DFT results

compound & symmetry & case & method & remark & net spin moment [μB/atom] \\
\hline
chromium(III) selenide & P$\bar{3}$1c & - & DFT (PBEsol) & - & 1.2 \\
TiCo4Al3 & I4/mmm & at 6 GPa & MGGAC & - & 0.2 \\
PtSe$_3$TeV & C2/m, no. 12 & - & r2SCAN+rVV10 & - & 0.2 \\
TiV3S5Te3 & P3m1 & - & rev-vdW-DF2 & - & 0.2 \\
Cr$_4$AgCdSe$_8$ & F$\bar{4}$3m & - & PBEsol+SOC & - & 0.8 \\
Eu2AgGa7 & P-4m2 & - & PBE+U & - & 0.0 \\
MnReB$_8$ & P2/m & - & DFT-LDA & - & 0.1 \\
Rb$_2$VBr$_5$ & I4mm & - & DFT (PBEsol) & - & 0.2 \\
tetragonal ZnV$_2$O$_4$ & - & - & BEEF-vdW & - & 0.0 \\
RhCoNi$_2$Pt$_2$ & Cm & - & DFT (PBEsol) & - & 0.8 \\
Co$_4$Pt$_5$Ni & P4/mmm & at 1.5 GPa & BEEF-vdW & - & 1.0 \\
Co$_2$NiAl$_5$ & R$\bar{3}$m & - & MS-B86bl & - & 0.5 \\
NbVCl$_6$ & Fm$\bar{3}$m & - & PBEsol+SOC & - & 0.3 \\
MgMnRh$_2$ & Fm$\bar{3}$m & at the lattice parameters of MgTaRh$_2$ & LDA (VWN) & - & 0.9 \\
Co$_4$Ni$_3$Ag & P2/m & - & OFR2 & - & 1.1 \\
Mg6MnAs2 & P-62m & P-62m order with 42% unlike pairs & DFT (PBEsol) & not the ground state & 0.4 \\